| Compound | Symmetry | Method | Average O-site bond length (first coordination sphere) [angstrom] |
|---|---|---|---|
| silver metasilicate | P21/c | PBEsol | 1.660 |
| HfTiO6 | Pm | r2SCAN+D3(BJ) | 1.902 |
| Ba4SiGeO4Se4 | Pm | r²SCAN | 1.704 |
| InAlO3 | C2/m | r2SCAN+D3(BJ) | 1.997 |